Calculated properties

Crystal  Symmetry  Case  Method  Result  experiment
Ag₄₀Au₁₅Al  P1, #1  -  PBEsol  theoretical density 12.94 g/cm3; E_hull (compound itself excluded from the hull) 18 meV/atom; D(E_F) 0.28 per eV per atom  -
Zr₂Nb₂C₃  C2/m, #12  -  r2SCAN  theoretical density 6.95 g/cm3; E_hull (compound itself excluded from the hull) -8 meV/atom; E_coh 7.55 eV/atom; D(E_F) 0.30 per eV per atom  -
HfTi₂N₂  R3̄m, #166  -  r2SCAN  theoretical density 8.28 g/cm3; E_hull (compound itself excluded from the hull) 63 meV/atom; E_coh 6.67 eV/atom; D(E_F) 0.32 per eV per atom  -
xenotime-type scandium phosphate  -  -  r2SCAN  theoretical density 3.69 g/cm3; E_hull (compound itself excluded from the hull) -151 meV/atom; E_coh 6.29 eV/atom  density 3.71 g/cm³ (pretulite, calculated from X-ray cell)
ZnFeRhO₄  Imma, #74  -  r2SCAN+U  theoretical density 6.29 g/cm3; E_hull (compound itself excluded from the hull) -3 meV/atom  -
Bi₂Mg₄O₉  P1, #1  no spin  r2SCAN  theoretical density 6.33 g/cm3; E_coh 4.48 eV/atom  -
Sc₃IrAl₃Si₂  P6̄2m, #189  -  r2SCAN  theoretical density 5.02 g/cm3; E_hull (compound itself excluded from the hull) -48 meV/atom; E_coh 5.30 eV/atom; D(E_F) 0.28 per eV per atom  -
Ba₅Zn₆  Cmmm, #65  -  revTPSS  theoretical density 5.06 g/cm3; D(E_F) 0.97 per eV per atom  -